Computed values

compound	case	theory	remark	²⁷Al isotropic hyperfine coupling constant [MHz]	²⁷Al dipolar hyperfine coupling b (A_∥ = a_iso + 2b) [MHz]
aluminum nitride	antimony at the nitrogen position, charge +1, spin 1/2, about C3v symmetry, nucleus: Al with 3 N at 1.86 to 1.87 Å and 1 Sb at 2.39 Å, 2.39 Å from the atom with the most spin, mean of 3 alike	PBEsol on HSE06 geometries	the isotropic part lacks core polarization	-4.61	1.89